Formula; Symmetry; Functional; p-type dopability limit above the valence band edge [eV]; CBM energy minus n-type Fermi-level pinning energy [eV]
tetragonal GaSbO₄; No. 109; the study of doping limits (r2SCAN+rVV10, against HSE06's band edges); 1.60; -0.69